We ran DD-RSH-CAM on the ruthenium interstitial in anosovite-type tritantalum pentanitride and found that its closest ruthenium–nitrogen distance, charge state +5 is 2.09 angstrom, its closest ruthenium–nitrogen distance, charge state +4 is 2.13 angstrom, its closest ruthenium–nitrogen distance, charge state +2 is 2.07 angstrom, its closest ruthenium–nitrogen distance, charge state +1 is 2.14 angstrom and its closest ruthenium–nitrogen distance, charge state 0 is 2.14 angstrom.

When the reaction Al(Me-amd)(C2H5)2* → Al(Me-amd)(C2H5)* + C2H5* on Al-terminated RuAl(100) (Me-amd: N,N'-dimethylacetamidinate) is calculated with harmonic transition-state theory on r2SCAN+rVV10//rev-vdW-DF2 (remark: the same calculation in rev-vdW-DF2 missed its lab check on barriers), the base-10 logarithm of the forward reaction rate constant in s⁻¹ at 200 °C is 1.7, the base-10 logarithm of the forward reaction rate constant in s⁻¹ at 300 °C is 3.5, the base-10 logarithm of the forward reaction rate constant in s⁻¹ at 400 °C is 4.8, the log10 of the site-normalized backward rate constant in s⁻¹ at unit coverages, 300 °C is 6.9 and the log₁₀ of the surface reaction probability per collision from the gas phase at 300 °C is -0.7.

When an O atom (bonded to 2 In and 2 Zn at 1.97 to 2.16 Å) in a-InGaZnO<sub>4</sub> cooled at a rate of 270 × 10¹² K/s (defect-free, quenched sample 4) is calculated with r2SCAN (remark: such values missed their lab check; a learned potential made the glass), the ¹⁷O C_Q is -1.91 MHz and the quadrupolar asymmetry parameter η<sub>Q</sub> is 0.89.

We ran CCSD(T)//ωB97X-D3(BJ) on the F-loss channel forming SiF<sub>2</sub>⁻ in DEA to gaseous SiF<sub>3</sub> (remark: not checked against measurements) and found that its thermodynamic energy threshold E<sub>thr</sub> at 0 K is 4.25 eV.

We ran ωB97M-V//r2SCAN+rVV10 on dicobalt hexacarbonyl tert-butylacetylene adsorbed on bare bixbyite In2O3(111) (coverage 0.56 per nm², intact) (remark: not checked against measurements; at best metastable, as a reacted form is lower in r2SCAN+rVV10; a bond of the surface opens) and found that its electronic adsorption energy ΔE<sub>ads</sub>, exothermic negative is -1.76 eV.

We ran r2SCAN on an In atom (bonded to 6 O at 2.14 to 2.31 Å) in amorphous ternary oxide containing indium and zinc in a mole ratio of 1 to 3 (defect-free, quenched sample 4) (remark: such values missed their lab check, which had only other elements; a learned potential made the glass) and found that its ¹¹⁵In quadrupolar coupling constant C_Q is -147 MHz and its quadrupolar asymmetry parameter η<sub>Q</sub> is 0.02.

When amorphous HfO<sub>2</sub> with 6.7 OH/nm² after adsorption of 5.0 HF/nm² (1.20 nm² cell) is calculated with r2SCAN+rVV10 (remark: a rebuilt layer, which a real surface needn't reach; from a provisional projection; one patch of a glass that a learned potential made), the bond-averaged H-O ICOHP for added H atoms with O coordination number 1 is -9.19 eV and the ⟨ICOBI⟩(H–O), added H, CN_O = 1 is 0.73.

We ran RPBE//r2SCAN+rVV10 on the reaction O-H* + O-Ru(EtCp)* → (O)2Ru* + EtCpH (later ligand exchange; following O-H* + Ru(EtCp)(dmpd) → O-Ru(EtCp)* + Hdmpd; the grafted Ru is bonded to one O and one OH of the surface; dmpd = 2,4-dimethylpentadienyl) on OH-terminated amorphous SiO<sub>2</sub> (4.1 OH/nm²) (1.45 nm² cell) (remark: not checked against measurements; may be largely strain; one patch of a glass that a learned potential made) and found that its ΔE to the non-interacting products (reaction energy) is 3.12 eV, its energy change of reaction up to the adsorbed products is 0.81 eV and its ΔE<sub>des</sub> of the gaseous product is 2.31 eV.

When ZrCl<sub>4</sub> adsorbate on a bare silicon (100) substrate, p(2×2) buckled-dimer surface (coverage 0.85 per nm², intact) is calculated with r2SCAN+rVV10 (remark: partly dissociated, with a bond stretched by over 18%; at best metastable, as a reacted form is lower in r2SCAN+rVV10), the E<sub>def</sub>(surface) is 0.93 eV, the adsorbate preparation energy is 3.86 eV, the interaction energy of adsorbate and substrate frozen in their adsorbed geometries is -6.61 eV, the nonlocal dispersion component of E<sub>ads</sub> is -0.40 eV, the zero-point energy change upon adsorption (ΔZPE) is 0.02 eV and the highest normal-mode wavenumber of the adsorbate in the harmonic approximation is 447 1/cm.

We ran r2SCAN + T-matrix and Boltzmann transport on a substitutional zirconium impurity at the carbon site in 3C-carborundum (space group F-43m) (charge +2, Zr relaxed off the site, like an interstitial beside a vacancy, no free-carrier scattering, 1e20 defects/cm³) (remark: this method missed its lab check on dopants that give free carriers; the defect's scattering is probably a little low) and found that its average defect scattering rate of 2 THz phonons from the force-constant difference alone is 0.57 ns⁻¹, its average defect scattering rate of 3 THz phonons from the force-constant difference alone is 3.5 ns⁻¹, its average defect scattering rate of 4 THz phonons from the force-constant difference alone is 16 ns⁻¹, its average defect scattering rate of 6 THz phonons from the force-constant difference alone is 290 ns⁻¹, its average defect scattering rate of 8 THz phonons from the force-constant difference alone is 220 ns⁻¹ and its average defect scattering rate of 12 THz phonons from the force-constant difference alone is 200 ns⁻¹.

When a C atom (bonded to 2 H and 2 C; C-C 1.52 Å) of intact adsorbed BuSH on Mo(110)-(2×1) with 0.5 ML of O in threefold hollow sites (coverage 0.89 per nm²) is calculated with r2SCAN ΔSCF on r2SCAN+rVV10 geometries (remark: not checked against measurements; at best metastable, as a reacted form is lower), the initial-state part of the C 1s shift (relative to C bonded to 2 H and 2 C in gaseous BuSH, 1.52 and 1.53 Å from its heavy neighbours, after adding the adsorbate-free surface's work function) is 0.96 eV.

We ran r2SCAN on an H atom (neighbours Zn at 1.86 Å (which has 3 O), In at 1.89 Å (5 O); nearest O at 2.38 and 2.48 Å) at an O vacancy holding one H (charge -1; as H on metal; the missing O was bonded to 1 In, 1 Ga and 2 Zn; nearest metals Zn at 1.4 Å, Ga at 1.6 Å, Zn at 2.3 Å, In at 2.4 Å and Ga at 3.4 Å) in a-InGaZnO (In:Ga:Zn = 1:3:2) (remark: such values missed their lab check, which had only other elements; a learned potential made the glass; it may ionize in a larger cell; metals trap two of the electrons, and in HSE06 such forms are almost never as stable as charge +1) and found that its electric quadrupole coupling constant C_Q of the ²H nucleus is 0.042 MHz and its quadrupolar asymmetry parameter η<sub>Q</sub> is 0.15.

We ran r2SCAN+rVV10//rev-vdW-DF2 on Al(hfac)(CH3)2 adsorbed on Rh(211) (hfac: hexafluoroacetylacetonate) (remark: the same calculation in rev-vdW-DF2 missed its lab check on binding energies; some starts fell apart, so it may be short-lived; the slab's lower magnetic state isn't used) and found that its harmonic Gibbs free energy of adsorption at 10 Pa and 200 °C is -1.97 eV, its harmonic Gibbs free energy of adsorption at 10 Pa and 300 °C is -1.65 eV and its harmonic Gibbs free energy of adsorption at 10 Pa and 400 °C is -1.33 eV.

We ran HSE06 on a defect pair of a nitrogen monovacancy and oxygen on the nitrogen site in sinoite (disilicon dinitride oxide) (charge +1, spin 1/2, about C1 symmetry, nucleus: Si with 1 O at 1.62 Å and 3 N at 1.71 to 1.73 Å, 3.0 Å from the atom with the most spin) (remark: this charge is never the stable one) and found that its site spin magnetisation (Voronoi-cell integration) is 0.007 electrons, its N<sub>s</sub>↑ − N<sub>s</sub>↓ in the atom's PAW sphere is 0.002 electrons, its p contribution to the site's PAW-sphere spin magnetisation is 0.004 electrons and its d-projected spin magnetization within the atom's PAW sphere is 0.001 electrons.

We ran LAK ΔSCF on r2SCAN geometries on a Hf atom (bonded to 6 O at 1.95 to 2.26 Å; 3.1 Å into the amorphous HfO2 from the electrode's outer plane) in a stack of amorphous HfO2 between Ti3AlC(001) electrodes (remark: atoms' shifts narrowly missed their lab check; one small model of the interface; the stack's own moments are left out; a final state screened by an electron from the metal, up to 1 eV under the poorly screened one; the oxide's binding energies are probably too high) and found that its ΔBE (Hf 4f, Fermi-referenced solid minus vacuum-referenced HfF<sub>4</sub> gas) is -8.02 eV.

We ran r2SCAN on an O atom (neighbours Ga at 1.86 Å (which has 4 O), Ga at 1.87 Å (3 O), Ga at 1.95 Å (5 O); 2.95 Å from the defect) at an O vacancy (charge +1; the missing O was bonded to 3 Ga; nearest metals Ga at 1.7 Å, Ga at 2.5 Å, Ga at 2.6 Å, Ga at 3.6 Å and Ga at 3.6 Å) in amorphous Ga<sub>2</sub>O<sub>3</sub> (remark: a learned potential made the glass; this form is never the stable one in HSE06) and found that its N<sub>s</sub>↑ − N<sub>s</sub>↓ in the atom's PAW sphere is 0.008 electrons and its p spin population ρ<sub>p</sub> inside the atom's PAW sphere is 0.042 electrons.

When a free-standing (101) film of 6 cation layers cut from tetragonal (P42/nmc) Hf0.5Zr0.5O2 (indexed on a 3.6 × 3.6 × 5.2 Å cell, Hf and Zr in alternate planes, bare, doped with 2 Gd for Hf and 1 O vacancy per 45 Å² cell, dopants in the second cation layer) is calculated with r2SCAN+rVV10 (remark: not checked against measurements), the ECN_av(Gd) is 7.65, the avg. bond length (Gd) is 2.340 angstrom, the average Bader charge on the gadolinium atoms is 2.13 e, the Gd–Gd NN distance is 3.61 angstrom, the shortest Gd–vacancy distance d(Gd–V_O) is 4.03 angstrom and the bond-vector change averaged over bonds far from the dopants is 0.04 angstrom.

We ran r2SCAN+rVV10 on Sc-doped wurtzite AlN with Sc on 50% of cation sites ((0001) film at 0% biaxial strain, one quasi-random Al24Sc24N48 cell) (remark: not checked against measurements) and found that its static dielectric constant in the c-plane, strain-clamped is 10.24 and its static dielectric constant along c at fixed strain is 18.17.

We ran PBE0-D3(BJ) on r2SCAN+rVV10 geometries on the reaction Si-C + HF → Si-F + H-C of one molecule with one Si-C bond in hydrogenated amorphous SiC with 42 atomic percent hydrogen (simulated as Si<sub>40</sub>C<sub>44</sub>H<sub>60</sub>) (at one 1.91 Å bond picked for a low product, with the attacked Si bonded to 1 H and 3 C, and the leaving C to 1 H and 3 Si at angles of 101°, 103° and 131° to the bond) (remark: the glass is a bond-switching model) and found that its theoretical zone-center band gap of the bare supercell before adding the molecule is 4.47 eV, its theoretical Γ-point band gap of the supercell in the pre-reaction complex is 4.48 eV, its theoretical electronic gap of the cell at k = 0 in the transition state (TS) is 4.45 eV and its theoretical E<sub>g</sub>(Γ) of the product cell is 4.46 eV.

We ran transition-state theory on r2SCAN+rVV10 on the reaction Hf(MeCp)2Me(OMe) → C14H19HfO* + H* (by C-H scission; Hf(MeCp)2Me(OMe) = methoxo(methyl)bis(methylcyclopentadienyl)hafnium) at a full inhibitor layer of trimethoxy(propyl)silane (bound by Si(nPr)(OMe)3 → SiC6H15O3* + ½ H2; 1.9 per nm²) on bare Ru(0001) (1.57 nm² cell, gas at 10 Pa) (remark: not checked against measurements; a product has no bond to the surface, and might desorb; assumes that the H is carried off; with estimated vibrations) and found that its lg(r<sub>net</sub> / s⁻¹) per site, competing pathways excluded, T = 150 °C is -18.6, its lg(r<sub>net</sub> / s⁻¹) per site, competing pathways excluded, T = 250 °C is -15.9 and its lg(r<sub>net</sub> / s⁻¹) per site, competing pathways excluded, T = 350 °C is -14.0.

When the polar Pca2₁ phase of HfO<sub>2</sub> with 3.12 cat.% Sr and compensating vacancies on 1.56% of O sites ((001) film at 0% biaxial strain, one quasi-random Hf31SrO63 cell, uniform polarization reversal through the tetragonal structure) is calculated with r2SCAN+rVV10 (remark: the tetragonal structure is distorted), the mean anion displacement relative to the cations is 0.534 angstrom and the effective charge per anion over the polarisation reversal path is -1.95 e.

We ran vdW-DF2 on O<sub>3</sub> on clean Cu(100) (coverage 0.99 per nm², intact) (remark: at best metastable, as a reacted form is lower in r2SCAN+rVV10) and found that its shortest O-Cu bond length between adsorbate and surface is 2.00 angstrom.

We ran r2SCAN+rVV10 on the polar Pca2₁ phase of HfO<sub>2</sub> with 18.8 cat.% In and compensating vacancies on 4.69% of O sites (stress-free, one quasi-random Hf26In6O61 cell, single domain, axis 1 the long one and 3 along the polarization as counted from fluorite) (remark: functionals disagree widely) and found that its clamped-ion contribution to the piezoelectric constant e33 is 0.46 C m⁻² and its ion-relaxation contribution to e33 is -0.25 C m⁻².

When the gas-phase reaction Pt(MeCp)Me3 + H2 → Pt(MeCp)HMe2 + CH4 is calculated with transition-state theory on r2SCAN-D4//PBE0-D3(BJ) (remark: not checked against measurements; oxidative addition wasn't searched), the log10 of the pseudo-first-order rate constant in s⁻¹ at 100 Pa of co-reactant and 200 °C is -12.9, the log10 of the pseudo-first-order rate constant in s⁻¹ at 100 Pa of co-reactant and 300 °C is -10.0 and the log10 of the pseudo-first-order rate constant in s⁻¹ at 100 Pa of co-reactant and 400 °C is -7.9.